DFT results

| Formula | Space group | System | Theory | Remark | Result | lab value |
|---|---|---|---|---|---|---|
| WSnS4 | P-3m1 | - | PBE+D3(BJ) | - | volume 19.6 Å³/atom | - |
| orthorhombic Re3Co5 | Pmm2, No. 25 | -1.2% biaxial strain in the (010) plane | GGA-PBEsol | - | longest distance from Re to its first shell of neighbours 2.735 Å; strain normal to the (010) plane 0.865 % | - |
| tetragonal K2PbSnCl6 | P4/mmm, No. 123 | - | GGA-PBE | - | density 2.850 g/cm³; mean distance to the nearest neighbour 3.030 Å; lattice constant a 5.639 Å; lattice constant c 11.30 Å; mean distance from the Cl site to its 2 nearest neighbours 2.821 Å | - |
| monoclinic FeCo2Ni | C2/m, No. 12 | +3% uniaxial strain along [010] | EAM (force field) | - | energy relative to the unstrained cell 3.566 meV/atom; uniaxial stress, positive in tension 2.894 GPa | - |
| tetragonal K2NiO2 | I4/mmm, No. 139 | -1% biaxial strain in the (001) plane | GGA-PBEsol | - | computed band gap 0.63 eV | - |
| triclinic ordered ZrBr1.5Cl2.5 | P1, No. 1 | +1% biaxial strain in the (001) plane | PBE+D3(BJ) | - | longest distance from Zr to its first shell of neighbours 2.821 Å; strain normal to the (001) plane -0.775 % | - |
| cubic ordered W0.5Mo0.5O3 | Fm-3m, No. 225 | - | PET-OMAD-S (machine-learned potential) | - | longitudinal speed of sound in a polycrystal 8.195 km/s; transverse speed of sound in a polycrystal 4.572 km/s; elastic Debye temperature 633.2 K | - |
| ordered BiInSe0.5Te2.5 | - | two-dimensional structure | PBE0@PBE | doubtful | ionization potential 5.89 eV | - |
| monoclinic GeSn5O6 | Cm, No. 8 | - | GGA-PBE | - | formation energy -1.25 eV/atom | - |
| tetragonal Co3SSe2 | P4/nmm, No. 129 | on the lattice of Fe3SSe2 | rev-vdW-DF2 | - | computed band gap 0.00 eV | - |
| ordered W0.5Mo0.5S2 | - | two-dimensional structure, +4% biaxial strain in its plane | GGA-PBEsol | - | mean distance to the nearest neighbour 2.420 Å; height between the outermost atoms 3.044 Å; shortest distance from W to its first shell of neighbours 2.416 Å; longest distance from W to its first shell of neighbours 2.425 Å | - |
| SnSi3CGe3 | Cm | - | GGA-PBEsol | - | shortest distance from Sn to its first shell of neighbours 2.292 Å; longest distance from Sn to its first shell of neighbours 2.292 Å | - |
| hexagonal InCuSn2 | P-6m2, No. 187 | - | GGA-PBE | - | volume 24.4 Å³/atom | - |
| trigonal ordered Ga0.5In0.5Sb | P3m1, No. 156 | - | GGA-PBE | - | lowest optical phonon at the zone centre (negative if imaginary) 34.15 cm⁻¹ | - |
| pyrite-type SnO2 | - | - | GGA-PBE | - | lattice constant a 5.175 Å; density 7.223 g/cm³; mean distance to the nearest neighbour 2.113 Å; shortest distance from Sn to another atom 2.113 Å | SnO2 (cassiterite, P42/mnm): density 6.8 g/cm³ (natural mineral, specific gravity) |
| BiGaSe2Te | - | two-dimensional structure | HSE06@PBE | doubtful | ionization potential 5.87 eV | - |
| MoS2 | - | two-dimensional structure, +2.4% biaxial strain in its plane | GGA-PBE | - | hole mass (harmonic mean over directions) 1.869 m_e; energy relative to the unstrained cell 15.83 meV/atom; mean in-plane stress, positive in tension 3.595 N/m | - |
| ordered W0.5Mo0.5Se2 | - | two-dimensional structure, -0.8% biaxial strain in its plane | HSE06@PBE | - | electron affinity 3.29 eV | - |
| Nb3Mo3PtAl | Pmm2 | - | GGA-PBEsol | - | longest distance from Mo to its first shell of neighbours 3.104 Å | - |
| trigonal Sc2Ge2S5 | P-3m1, No. 164 | - | rev-vdW-DF2 | - | hole mass (harmonic mean over directions) 0.547 m_e | - |
| EuSnN2 | P3m1 | -0.8% biaxial strain in the (0001) plane | r²SCAN | doubtful | spin polarisation near the Fermi level 84.67 % | - |
| monoclinic Ge2COS | Cc, No. 9 | -0.75% biaxial strain in the (001) plane | GGA-PBE | - | volume 18.0 Å³/atom | - |
| trigonal ordered Ge0.25Si0.75 | P3m1, No. 156 | +1.6% uniaxial strain along [0001], other dimensions held | GGA-PBEsol | - | energy relative to the unstrained cell 3.164 meV/atom; uniaxial stress, positive in tension 3.076 GPa | - |
| rhombohedral ordered Cd0.5Zn0.5Te | R3m, No. 160 | +2% biaxial strain in the (0001) plane, other dimensions held | GGA-PBE | - | computed smallest direct gap 0.551 eV | - |